First-principles data

beta-Si3N4, point defect Y_Si, ground-state configuration in each charge state by r²SCAN (remark: not checked against measurements) => (0/-1) thermodynamic transition level above the valence band edge 0.21 eV, dε(0/-1)/dP, referenced to the VBM 1 meV/GPa, ∂(E_CBM − ε(0/-1))/∂P 13 meV/GPa
third transition state in the aqueous cleavage of the B-O bond of BF2-OSi(OH)3 (a cluster model of borosilicate glass) by F⁻, 3 further explicit waters, etchant at 1 mol/L, associative path; at this point: B-F forms and B-O breaks by ωB97M-V/SMD//B3LYP-D4 => B-O Wiberg bond order (bond to the leaving group) 0.08, charge of the central B in Knizia's intrinsic atomic orbital scheme 1.10 e, net atomic charge of the leaving O from IAO population analysis -0.88 e, WBI of the forming B–F bond 0.11
a-InGaZnO4 at a low density of 5.24 g/cm³, In atom (with a share of the trapped electrons; neighbours O at 2.09, 2.17, 2.23 and 2.46 Å; nearest metal In at 2.96 Å; 2.99 Å from the defect) at interstitial H (charge -1; as a hydroxyl; nearest metals Ga at 2.5 Å, In at 2.6 Å, Zn at 2.8 Å, In at 3.0 Å and In at 3.1 Å) by r2SCAN ΔSCF (remark: not checked against measurements; a learned potential made the glass; metals trap two of the electrons, and in HSE06 such forms are almost never as stable as charge +1; without the cell's charged background, about 0.2 eV higher per unit of positive charge) => indium 3d core-level binding energy minus its mean value in the film without defects -0.08 eV
gas-phase dissociative ionization e⁻ + Hdmpd → (CH3)2CCHCCH2 + CH3⁺ + 2 e⁻, parent molecule: 2,4-dimethyl-1,3-pentadiene by PBE0-D3(BJ)//ωB97X-D3(BJ) => Eth (thermochemical, 0 K) 13.50 eV
α-cristobalite SiO2(101) with a single-silanol density of 4.9 nm⁻², band of the antisymmetric C-H stretch of CH3 bonded to N (the lower in wavenumber of 2 such; 5 modes per cell) at the reacting site after the step O-H* + HfCp(NMe2)3 → O-Hf(C5H5)(NMe2)2* + HNMe2, A_cell = 1.6 nm² by r2SCAN+rVV10 (remark: the product may have lower forms) => mean length of the bonds involved in the stretch 1.100 Å, longitudinal Cartesian force constant between the bonded atoms 27.9 eV/Å²
dissociation of adsorbed CH3CN into adsorbed CH2CN and H on Mo(110) by r2SCAN+rVV10//rev-vdW-DF2 (remark: the same calculation in rev-vdW-DF2 missed its lab check) => activation energy (Ea) relative to the adsorbed reactant state 0.96 eV, Ea,app (from the gas-phase reactant) -2.53 eV
gaseous CHBr2⁺, singlet, cation of: dibromomethyl radical by ωB97X-D3(BJ) => harmonic vibrational frequency of mode 1 of 6 (ascending order) 221 cm⁻¹, harmonic vibrational frequency of mode 2 of 6 (ascending order) 704 cm⁻¹, harmonic vibrational frequency of mode 3 of 6 (ascending order) 850 cm⁻¹, harmonic vibrational frequency of mode 4 of 6 (ascending order) 950 cm⁻¹, harmonic vibrational frequency of mode 5 of 6 (ascending order) 1287 cm⁻¹, harmonic vibrational frequency of mode 6 of 6 (ascending order) 3192 cm⁻¹
gas-phase reaction AlH2(OMe) → AlH2 + OMe by a collision-limit estimate on PBE0-D3(BJ) (remark: not checked against measurements) => log10 k∞ (s⁻¹), upper bound, 200 °C -32.0, log10 k∞ (s⁻¹), upper bound, 300 °C -23.3, log10 k∞ (s⁻¹), upper bound, 400 °C -17.2
ScAl (Pm-3m), randomly placed Sc atoms on Al sites, 6.1 per 100 lattice sites, or 12% of the Al sites by PBEsol => shortest Al–Al distance 3.06 Å, minimum interatomic distance r_min for Al-Sc pairs 2.79 Å, shortest Sc–Sc distance 2.88 Å
ruthenium (0001) bearing a complete H adlayer in the fcc positions, intact adsorbed O3, at a coverage of 0.99/nm² by r2SCAN on r2SCAN+rVV10 geometries (remark: at best metastable, as a reacted form is lower; a bond of the surface opens) => electron work function (EWF) with adsorbate 5.47 eV
Cu (Fm-3m), under a constant hydrostatic tension of 2 GPa, in tension along [100], other stresses relaxed, stress and strain counted from the hydrostatic state by PBEsol (remark: past the first instability in r2SCAN) => true tensile stress at 12.5% strain 13.3 GPa, true tensile stress at 15% strain 16.0 GPa, true tensile stress at 17.5% strain 18.5 GPa, true tensile stress at 20% strain 20.8 GPa, true tensile stress at 22.5% strain 22.6 GPa, true tensile stress at 25% strain 24.2 GPa
O atom elimination from RuOF3 upon gas-phase electron capture to leave the RuF3⁻ anion by CCSD(T)//ωB97X-D3(BJ) (remark: not checked against measurements; a large triples correction) => Eth (thermochemical, 0 K) 0.93 eV